Calculated properties

formula & space group & case & method & remark & result \\
\hline
GaInO$_{4}$Zn & P2/m & Mg$_{Zn}$-N$_{O}$ associate, cation-ordered model, O sublattice site surrounded by 2 Ga + 2 Zn at 1.99 Å on average, spin moment 2 μB at charge +3 and 1 μB at charge +2, higher-energy local minimum at charge +3 & HSE06 + one-dimensional multiphonon theory & one charge is never the lowest (negative U); the pair isn't bound at some charges; the repulsion is overstated; such values missed their lab check badly, and real capture can be far faster & direct multiphonon capture cross-section at 300 K (hole capture at charge +2) 5.3e-24 cm²; direct multiphonon capture cross-section at 450 K (hole capture at charge +2) 5.8e-23 cm²; direct multiphonon capture coefficient at 300 K (hole capture at charge +2) 4.3e-17 cm³/s; activation energy of the capture cross-section near 300 K (hole capture at charge +2) 0.17 eV \\
hydroxyl-terminated monoclinic HfO$_{2}$($\bar{1}$11) with 2.3 terminal and 2.3 bridged OH per nm² & - & band of the O-H stretch of hydrogen-bonded OH bonded to two Hf (the highest in wavenumber of 3 such; one mode per cell) at the reacting site after the step O-H* + TaCl5 → O-TaCl4* + HCl, in-plane cell area of 1.3 nm² & r²SCAN+rVV10 & not checked against measurements; the product may have lower forms & infrared intensity (per cell, field normal to the surface) 260 km/mol \\
BAs & F-43m & Si on B's site at the As core of the 30° Shockley partial, Burgers vector 1/6⟨112⟩, line along ⟨110⟩, glide plane (111), core structure: glide set, with its core atoms paired along the line, one defect per 13.5 Å of line & DFT (r2SCAN) & this method missed its lab check in Si; includes the potential of a charged line, which depends on the cell & binding energy to the dislocation (positive if they attract, Fermi level 0.11 eV above the valence band) 0.38 eV; binding energy to the dislocation (positive if they attract, Fermi level 0.7 eV above the valence band) 0.98 eV \\
gaseous CrOCl4 & - & name: tetrachlorooxochromium & CCSD(T)//ωB97X-D3(BJ) & not checked against measurements & vertical ionization energy 10.78 eV; adiabatic electron affinity 5.32 eV \\
ligand-exchange pathway from TiH$_{3}$F + BH$_{3}$ to TiH$_{4}$ + BH$_{2}$F in the gas phase & - & - & r²SCAN-D4//ωB97X-D3(BJ) & not checked against measurements & reaction enthalpy at 298 K 104.4 kJ/mol \\
NH$_{2}$- and H-covered AlN(10$\bar{1}$0), each outermost Al bearing one NH$_{2}$ and each outermost N one H & - & reaction N-H* + SiCl4 → N-SiCl3* + HCl (first ligand exchange), A = 0.93 nm² per surface cell & HSE06-D3(BJ)//r²SCAN+rVV10 & not checked against measurements & adsorption energy before reaction (negative if bound) -1.24 eV; reaction energy (from the separated reactants to the separated products) -0.42 eV; reaction energy (from the separated reactants to the adsorbed products, before desorption) -0.89 eV; desorption energy of the gaseous product 0.47 eV \\
amorphous SiO$_{2}$ with a surface Si-CH$_{3}$ density of 4.1 nm⁻² & - & etch step (*O)2Si(CH3)2 + HF(g) + H2O(g) → (*O)2SiF(CH3) + CH4(g) + H2O(g) (HF replacing CH3, with H2O as the proton's relay), fourfold-coordinated Si, initially 1.64/1.65 Å from its O neighbors and 1.84/1.85 Å from its C neighbors, 1.85 Å bond dissociates, 1.45 nm² simulation cell & RPBE//r²SCAN+rVV10 & not checked against measurements; one patch of a glass that a learned potential made; one site of one small amorphous model & co-adsorption energy of both molecules before reaction (negative if bound) -0.41 eV \\
regular Ge-Ge bond near the nitrided GeO$_{2}$/Ge(001) interface & - & 0.1 Å into the amorphous GeO2 from interface 2, at a site bonded to 3 Ge + 1 O, Fermi level at the VBM of Ge & DFT (r2SCAN) & one site in one model; not checked against measurements & formation energy from the neutral site as built (charge 0) 0.00 eV; formation energy from the neutral site as built (charge -2) 1.92 eV \\
wurtzite CdS (P63mc) with Br on 2.78% of the S sites (5.5×10²⁰ cm⁻³) & - & periodic array of neutral dopants, at the undoped r2SCAN+rVV10 lattice, no spin-orbit coupling & HSE06 on r²SCAN geometries & not checked against measurements & number of free electrons per dopant 1; calculated band gap of the undoped host 2.215 eV \\
4H-CSi & - & S$_{C}$-V$_{C}$ associate, hk configuration on C sites, total magnetic moment 1 μ_B for q = +3 and 0 μ_B for q = +2 & DD-r²SCAN & the pair isn't bound at some charges & transition level above valence band (+3/+2) 0.77 eV; transition level below conduction band (+3/+2) 2.73 eV \\
adsorbate-free Si(001)-(2×1) strained biaxially by +1.5% in the surface plane & - & neutral Pb atom on Si's site, A = 2.44 nm² per surface cell & rev-vdW-DF2//r²SCAN+rVV10 & r2SCAN+rVV10 missed its lab check; includes a rearrangement of the surface & segregation energy from the ninth atomic layer to the third atomic layer (under a dimer row) (negative if favourable) -0.24 eV \\
O_i in the interfacial region of Si$_{2}$N$_{2}$O on Si(001) & - & site in a-Si$_{2}$N$_{2}$O at 4.4 Å from interface no. 1, coordinated by 2 Si in the 0 state and by 3 Si in the -2 state & DFT (r2SCAN) & one site in one model; shallow levels aren't counted; includes a wider rearrangement of the stack & stable charge across the gap of Si 0.00 e \\
surface reaction SiH$_{3}$CH$_{3}$* → CH$_{3}$* + SiH$_{3}$* over Si-terminated tetragonal MoSi$_{2}$(112) pre-covered by 19.4 Mo atoms per square nanometre & - & in-plane cell area 1.24 nm² & rev-vdW-DF2 & this method missed its lab check on clean surfaces' barriers; an adsorbed state may be short-lived; it may split as it lands & activation barrier from the adsorbed reactant 0.44 eV \\
fluorinated monoclinic HfO2(-111), with 18.3 F per nm² & - & reaction Hf* + F* + H2(g) → HfH* + HF(g) at a top Hf atom (originally bonded to 6 F; already out on the surface, 6.3 Å from its lattice site), in a rebuilt form of the surface, 1.31 nm² cell & r²SCAN+rVV10 & not checked against measurements; the surface has many rebuilt forms, and lower ones may exist; the surface is metastable, as it has a lower form & reaction energy of the ligand's uptake 2.26 eV \\
structurally amorphous Ta$_{54}$Ti$_{36}$N$_{10}$ & - & quenched from the melt, no thermal motion & LDA + Kubo-Greenwood on PBEsol geometries & the same calculation in r2SCAN missed its lab check on glasses; a learned potential made the glass & residual resistivity 135 μΩ cm \\
single Au adatom on 1.5% biaxially tensile-strained W(110) & - & - & transition-state theory on r²SCAN+rVV10 & not checked against measurements & rate per path of hopping in the easiest direction (25 °C) 3.7e+07 s⁻¹; rate per path of hopping in the easiest direction (100 °C) 2.9e+08 s⁻¹; rate per path of hopping in the easiest direction (250 °C) 3e+09 s⁻¹; rate per path of hopping in the easiest direction (400 °C) 1.1e+10 s⁻¹ \\